First-principles data

Q: What does r²SCAN+SOC give for the (10-11) surface of Ac2S2Te (space group P-3m1) (11.1 Å film)?
A: The ionisation energy is 2.81 eV.

Q: What does r²SCAN give for the (0 1 0) surface of LaCuO$_3$ (space group Pbcm, orthorhombic) (6.3-Å-thick slab)?
A: The ionisation energy is 4.88 eV.

Task: estimate the HSE06 result for the (0 0 1) surface of potassium manganese trichloride (space group P2$_1$/m, monoclinic) (8.0-Å-thick slab) (remark: not the ground state).
Answer: ionisation energy 6.92 eV

Q: What does HSE06 give for the (0 0 1) surface of TlFeBr$_3$ (space group Pnma, orthorhombic) (15.1-Å-thick slab)?
A: The ionisation energy is 6.54 eV.

Q: What does PBEsol give for the (1 1 0) surface of HgGeSb$_2$ (space group I$\bar{4}$2d, tetragonal) (11.2-Å-thick slab)?
A: The ionisation energy is 4.45 eV.

Task: estimate the r²SCAN result for the (1 1 0) surface of MgCdSSe (space group P4/mmm, tetragonal) (13.6-Å-thick slab).
Answer: ionisation energy 5.06 eV

Q: What does PBEsol give for the (0 0 1) surface of ThPo$_2$Br$_2$ (space group C2/m, monoclinic) (6.7-Å-thick slab)?
A: The ionisation energy is 5.11 eV.

Task: estimate the r²SCAN result for the (11-20) surface of SrCuP (space group P-6m2) (10.1 Å film).
Answer: ionisation energy 3.17 eV